{"compound": "NaPrPb", "space_group": "#62", "system": "(102) surface", "method": "r²SCAN", "surface energy [J/m2]": 0.70}
{"compound": "WCo3", "space_group": "#187", "system": "(20-23) surface", "method": "r²SCAN", "surface energy [J/m2]": 2.20}
{"compound": "Sc2Zr5O13", "space_group": "#146", "method": "r²SCAN", "electronic permittivity by r2SCAN": 4.87}
{"compound": "In5Bi3", "space_group": "#140", "method": "r²SCAN", "ratio of the second-greatest to the greatest of the three principal plasma energies": 1, "share of sunlight that a flat surface absorbs [%]": 19, "transmittance of daylight through a film 10 nm thick [%]": 14, "plasmonic quality −ε1/ε2 at 633 nm": 1.23, "reflectance at 633 nm [%]": 82, "contrast of the reflectance between polarisations at 633 nm [points]": 4}
{"compound": "Sc10Ga3Te3", "space_group": "#189", "method": "r2SCAN+rVV10", "shear modulus [GPa]": 53, "Young's modulus [GPa]": 130}
{"compound": "rock-salt cadmium(II) oxide", "system": "temperature: 300", "method": "Boltzmann equation in the hybrid HSE06", "mean lattice thermal conductivity at 300 K by the Boltzmann equation in HSE06 [W/(m K)]": 9.77, "lattice thermal conductivity in its worst direction at 300 K by the Boltzmann equation in HSE06 [W/(m K)]": 9.77, "ratio of the best direction's lattice thermal conductivity to the worst's at 300 K by the Boltzmann equation in HSE06": 1.00, "mean width of the phonons, as a share of their frequency, at 300 K by the Boltzmann equation in HSE06 [%]": 6.33, "share of the lattice thermal conductivity that is tunnelling between modes at 300 K by the Boltzmann equation in HSE06 [%]": 2.48}
{"compound": "Ag2CdSiTe4", "space_group": "#82", "system": "(110) surface", "method": "r2SCAN+rVV10", "surface energy [J/m2]": 0.51}
{"compound": "In2AsS", "space_group": "#123", "method": "r2SCAN with the coupling to phonons", "Sommerfeld coefficient γ in r2SCAN [mJ/(mol K²)]": 3.13}
{"compound": "Pd4GaSn", "space_group": "#62", "method": "r2SCAN, from the Fermi surface", "mean plasma frequency [eV]": 4.89}
{"compound": "Sc3Ni4Ge4", "space_group": "#71", "method": "linear response in r2SCAN", "electron-phonon coupling λ": 0.29}
{"compound": "Ga4GeSb2Te", "space_group": "#82", "method": "r²SCAN", "shear modulus [GPa]": 34, "Young's modulus [GPa]": 84}
{"compound": "neodymium disulfide", "space_group": "#14", "system": "(111) surface", "method": "r2SCAN+rVV10", "surface energy [J/m2]": 0.81}
{"compound": "Sr2Pd3In", "space_group": "#166", "method": "r²SCAN", "net moment [μB/atom]": 0.00}
{"compound": "arsenopyrite-type RhP2", "space_group": "P21/c", "method": "r²SCAN", "net moment [μB/atom]": 0.00}
{"compound": "TlMo3S3", "space_group": "P63/m", "method": "r2SCAN+rVV10", "energy of formation [eV/atom]": -0.67}
{"compound": "ordered Cd0.5Zn0.5Se", "space_group": "#33", "method": "Meep, on r2SCAN+rVV10 with the gap of HSE06", "wire-grid extinction ratio at 248 nm [dB]": 38.9, "wire-grid transmittance at 248 nm [%]": 36}